Computed values

formula & space group & system & method & remark & result \\
\hline
a-InZnO (In:Zn = 1:1) & - & O atom (bonded to 3 In and 1 Zn; 3.65 Å from the defect) at an O vacancy holding one H (charge +1; as H on metal; the missing O was bonded to 1 In and 3 Zn; nearest metals Zn at 2.0 Å, In at 2.2 Å, Zn at 2.3 Å, In at 3.0 Å and Zn at 3.1 Å) & LAK on r²SCAN geometries & such values missed their lab check; a learned potential made the glass; includes a lasting rearrangement of the glass & oxygen-17 quadrupolar coupling C_Q 2.34 MHz \\
HCOOH* → COOH* + H* on Ir(211) precovered with 9.1 CO/nm² & - & 1.09 nm² cell & harmonic transition-state theory on rev-vdW-DF2 & this method missed its lab check on clean surfaces' barriers & log₁₀ of the forward rate constant kf (s⁻¹) at 200 °C 6.0; log₁₀ of the forward rate constant kf (s⁻¹) at 300 °C 7.2; log₁₀ of the forward rate constant kf (s⁻¹) at 400 °C 8.0; log10(k_rev/s⁻¹) at 300 °C, per site at unit coverages 2.8 \\
clean GaN(0001)-(2×2) with Ga adatoms & - & neutral Sb atom on N's site, 1.05 nm² cell & RPBE//r²SCAN+rVV10 & r2SCAN+rVV10 missed its lab check; includes a rearrangement of the surface & segregation energy from the sixth to the fourth atomic layer, negative if favourable -0.80 eV \\
gaseous Ir(SiCl3)Cl2 & - & - & r²SCAN-D4//ωB97X-D3(BJ) & strong spin-orbit coupling is left out & energy of the singlet state with respect to the triplet state 28.2 kJ mol⁻¹ \\
added oxygen atom in amorphous TiB2 & - & in one cell, at the most stable site, with nearby atoms Ti 1.96, Ti 1.98, Ti 1.99, Ti 2.11, Ti 2.11 Å away & r²SCAN & a most stable site has a host atom moved to another place, and a lower one may have been missed; a learned potential made the glass & lowest of the three local vibrational mode (LVM) frequencies of O in the frozen host 484 cm^-1; median of the three oxygen vibration frequencies in the frozen-host approximation 542 cm^-1; vibrational frequency ν_max of O (highest of 3 modes, fixed host) 596 cm^-1 \\
a-GaZnO (Ga:Zn = 1:2) & - & Ga atom (with a share of the trapped electrons; neighbours O at 1.83, 1.89 and 1.90 Å; nearest metal Zn at 2.58 Å; 1.59 Å from the defect) at an O vacancy (charge 0; the missing O was bonded to 1 Ga and 2 Zn; nearest metals Zn at 1.3 Å, Ga at 1.6 Å, Zn at 1.7 Å, Zn at 3.4 Å and Ga at 3.5 Å) & LAK ΔSCF on r²SCAN geometries & not checked against measurements; a learned potential made the glass & Ga 2p chemical shift in binding energy, referenced to the average of all Ga sites in the defect-free film -0.48 eV \\
Hf-O bond breaking by HF2⁻(aq) in HfO2 modeled as a HfF3-OHf(OH)3 cluster & - & 3 further explicit waters, etchant at 1 mol/L, an alternative to the lowest path found, a path on which the metal first binds the new group & LC-ωPBE-D3(BJ)/SMD//B3LYP-D4 & this method missed its lab check; the metal has fewer neighbors than in many solids, so may react far more easily than its film; the metal may hold too few waters; ωB97M-V's barriers on metals are below measured ones; forms with a further bridge, which can be much lower, were left out & Gibbs free energy of activation ΔG‡ at 25 °C for the greatest climb from the reactants or any previously reached minimum 60.1 kJ mol⁻¹ \\
aqueous Si-N scission with HF as the etching species (SiF3-NHSi(CH3)3 cluster for SiCN) & - & 3 further explicit waters, etchant at 1 mol/L, associative path & ωB97M-V/C-PCM//B3LYP-D4 & this method missed its lab check; ωB97M-V's Si-N barriers are far below those from measured etch rates & Gibbs free energy of activation ΔG‡ at 25 °C for the greatest climb from the reactants or any previously reached minimum 76.2 kJ mol⁻¹; per-bond log10 TST rate (rate in s⁻¹) for 1 M etchant at T = 25 °C -0.6 \\
aluminium arsenide & - & substitutional Re on the Al site & r²SCAN & the spin is unsure & no. of unpaired electrons for defect charge +2 2; no. of unpaired electrons for defect charge +1 1; no. of unpaired electrons for defect charge 0 0.0; no. of unpaired electrons for defect charge -1 1; local magnetic moment on the Re atom in charge state +2, within its PAW sphere 1.51 Bohr magnetons; local magnetic moment on the Re atom in charge state +1, within its PAW sphere 0.79 Bohr magnetons \\
OH/H-terminated AlN(10-10) (one OH on each surface Al, one H on each surface N) & - & band of the antisymmetric Al-N stretch of NH bonded to three Al (one mode per cell) at the reacting site after the step O-H* + HfCl4 → O-HfCl3* + HCl, 0.9 nm² cell & r²SCAN+rVV10 & the product may have lower forms & harmonic vibrational wavenumber ν̃ 687 cm^-1 \\
thermal ALD of NiAl on Al-terminated NiAl(100) from NiCl2, then Al(CH3)3 & - & doses: 10 Pa for 2 s then 100 Pa for 10 s, with 5 s purges & a mean-field microkinetic model on r²SCAN+rVV10//rev-vdW-DF2 (worse than guessing on published processes) & this model missed its lab check; growth may be false or begin too cold, as the functionals may put it too far downhill; growth from the precursor alone may be false; saturation is unsure, as dense layers rebuild the surface; self-limited growth, with solid C favoured & net Al GPC at 200 °C 0.29 atoms/nm²; net Ni GPC at 200 °C 0.29 atoms/nm² \\
one adsorbed In atom on an Ru(10-10) substrate & - & - & transition-state theory on PBEsol & the same calculation in r2SCAN+rVV10 missed its lab check on barriers & rate constant k_hop(25 °C) per path, second easiest direction 0.025 s⁻¹; rate constant k_hop(100 °C) per path, second easiest direction 16 s⁻¹; rate constant k_hop(250 °C) per path, second easiest direction 24000 s⁻¹; rate constant k_hop(400 °C) per path, second easiest direction 1.4e+06 s⁻¹ \\
tritantalum pentanitride & Cmcm & interstitial Fe, in the growth that favours it most, with chemical potentials relative to the elements of 0 eV for Fe & r²SCAN with HSE06 band edges & a lower state may be missing; not converged with the cell's size; not checked against measurements & formation energy E_f of the defect with charge -1 for a Fermi level at the top of the valence band 3.80 eV \\
pristine Si(001)(2×1) & - & band of the As-H stretch of AsH2 bonded to Si (the higher in wavenumber of 2 such; one mode per cell) at the reacting site after the step AsH3(g) → AsH2* + H* (at the two atoms of one dimer (bare Si and bare C)), 2.4 nm² cell & r²SCAN+rVV10 & the product may have lower forms & harmonic vibrational wavenumber ν̃ 2167 cm^-1; anharmonic frequency (Morse estimate) 2090 cm^-1; ν̃_harm with H replaced by ²H 1543 cm^-1 \\
diffusion of the N vacancy along the Σ5 (310)[001] symmetric tilt grain boundary in rock-salt TiN & - & - & RPBE & not checked against measurements & segregation energy referenced to the identical defect in bulk TiN (negative values favor segregation) -0.30 eV \\
unpassivated CaO(100) surface & - & reaction CaCl2(NH3)* + NH3(g) → CaCl2(NH3)2* at a top Ca atom (originally bonded to 5 O), 1.37 nm² cell & rev-vdW-DF2//r²SCAN+rVV10 & not checked against measurements; a state may be metastable & reaction energy for uptake of the ligand -0.45 eV \\
a-InGaZnO (In:Ga:Zn = 3:1:2) & - & O atom (bonded to 1 In and 2 Ga; 3.58 Å from the defect) at an O vacancy holding one H (charge +1; as H on metal; the missing O was bonded to 1 In and 2 Zn; nearest metals Zn at 1.9 Å, Zn at 2.0 Å, In at 2.1 Å, In at 3.3 Å and Ga at 3.4 Å) & LAK on r²SCAN geometries & such values missed their lab check; a learned potential made the glass & oxygen-17 quadrupolar coupling C_Q 4.06 MHz \\
m-zirconium(IV) oxide & - & substitutional Ti on the Zr site, net spin 1 μB at charge -1 and 2 μB at charge -2 & r²SCAN & one charge would lose its carrier to a band; such values missed their lab check & energy released on relaxing charge state -1 from the equilibrium geometry of charge state -2 to its own 0.58 eV; Huang–Rhys factor in charge state -1, starting from the geometry of charge state -2 9.1; effective vibrational energy ħΩ of the charge -1 state along the -1/-2 configuration coordinate 51 meV; effective vibrational energy ħΩ of the charge -2 state along the -1/-2 configuration coordinate 40 meV \\
cubic scandium sesquioxide & Ia-3 & interstitial Pd diffusion, path: the lowest for long-range travel, charge 0 & PBEsol & a rival form or path lies close; not checked against measurements & lowest eigenvalue of the saddle-point elastic dipole tensor relative to the orientation-averaged ground state (positive for lattice expansion) -3.0 eV; ΔP2 (ΔP1 ≤ ΔP2 ≤ ΔP3), principal values of the saddle-point elastic dipole minus the orientation-averaged ground-state dipole, positive = expansive 3.7 eV; max. principal value of the migration dipole tensor, transition state minus orientational average of the ground state (> 0 for expansion) 12.8 eV \\
α-cristobalite SiO2 (101) with a trimethylsiloxy grafting density of 2.4 nm⁻² and a surface OH density of 2.4 nm⁻² & - & C atom (in a molecule with no bond to the surface; bonded to N and 3 C; one of 2 alike) of intact adsorbed Mo(NtBu)2(NMe2)2, coverage 0.61 per nm² & r²SCAN ΔSCF on r²SCAN+rVV10 geometries & not checked against measurements; one of several forms of this termination & core-level C 1s binding-energy shift (relative to C bonded to N and 3 C in gaseous Mo(NtBu)2(NMe2)2) -0.69 eV; initial-state part of the C 1s shift (relative to C bonded to N and 3 C in gaseous Mo(NtBu)2(NMe2)2) -0.09 eV; final-state (screening) part of the C 1s shift (relative to C bonded to N and 3 C in gaseous Mo(NtBu)2(NMe2)2) -0.60 eV \\
a free-standing (110) film of 8 cation layers cut from monoclinic (P21/c) Hf0.5Zr0.5O2 & - & Hf and Zr in alternate planes, with 3 × (O added as a peroxide) on each face per 38 Å² cell & r²SCAN+rVV10 & not checked against measurements & surface stress component parallel to the 5.27 Å lattice vector (positive = tensile) -2.69 N/m; surface stress f⊥ (perpendicular to the 5.27 Å cell edge, positive for tension) -0.81 N/m; abs. shear surface stress (along the 5.27 Å cell axis) 0.59 N/m \\
CH3CH2I adsorbed on Mo(110) already carrying 10.7 CO adsorbates per square nanometre & - & 1.12 nm² cell & r²SCAN+rVV10//rev-vdW-DF2 & the same calculation in rev-vdW-DF2 missed its lab check on clean surfaces & adsorption energy, with more negative values meaning stronger binding -0.66 eV; adsorption energy relative to that on the clean surface (positive = destabilized) 0.89 eV \\
W(110) (clean surface) & - & surface W atom (bonded to 10 W, and to Cl and Si of the adsorbate; 0.1 Å above the adsorbate-free surface's top heavy atom) beside intact adsorbed SiH2Cl2, coverage 0.88 per nm² & r²SCAN+rVV10 & at best metastable, as a reacted form is lower & smallest bond length d(W–W) 2.71 Å; largest bond length d(W–W) 3.21 Å; d(W–Cl_ads) 2.61 Å; d(W–Si_ads) 2.88 Å \\
a-InGaZnO (In:Ga:Zn = 3:2:1) & - & O atom (bonded to 1 In and 2 Ga; 2.98 Å from the defect) at an O vacancy (charge +2; the missing O was bonded to 1 In, 1 Ga and 1 Zn; nearest metals Ga at 2.1 Å, Zn at 2.1 Å, In at 2.2 Å, Ga at 3.1 Å and Ga at 3.3 Å) & r²SCAN & such values missed their lab check; a learned potential made the glass & oxygen-17 quadrupolar coupling C_Q 4.41 MHz; η (EFG) 0.80 \\